First-principles data

Task: estimate the HSE06 result for a neutral O interstitial in Ba2MgF6 [P-3m1] (27-atom cell).
Answer: calculated largest energy gap near the Fermi level 6.566 eV and calculated electronic gap between occupied and empty levels 6.566 eV

Task: estimate the LDA result for a two-dimensional (2D) nanosheet of FeRhSe$_2$ [P$\bar{4}$m2, tetragonal] (1 layer).
Answer: calculated band gap 0.00 eV

Task: estimate the vdW-DF-cx result for a hexagonal YH$_3$O$_3$(0001) slab (5.2 Å film).
Answer: ionization energy 5.50 eV

Task: estimate the AM05 result for La$_2$Pd$_3$CuAl$_4$ [P$\bar{4}$m2, tetragonal].
Answer: electronic density of states near the Fermi level (within about 0.4 eV) 0.725 states/eV per atom